Simulation summary

When HfZr5BC5 (C2/m) (treated as non-magnetic) is calculated with r²SCAN, the ΔHf is -0.91 eV atom⁻¹. We ran r2SCAN+U on Er2NpO6 (P42/mnm) and found that its ΔHf is -3.59 eV atom⁻¹. We ran r²SCAN on ScGeSi (Cmcm) and found that its ΔHf is -0.55 eV atom⁻¹. We ran r²SCAN on ScReAl (Cmcm) and found that its ΔHf is -0.48 eV atom⁻¹. We ran r2SCAN+rVV10 on Cd2Ge2As3N (C2) and found that its ΔHf is -0.05 eV atom⁻¹. We ran optB86b-vdW on SeF6 (R-3) and found that its ΔHf is -1.67 eV atom⁻¹. When Sr7ZnAl16Si16O64 (P1) is calculated with LDA, the ΔHf is -3.27 eV atom⁻¹. When CaZnSi2P4 (I-4) is calculated with r²SCAN, the ΔHf is -0.46 eV atom⁻¹.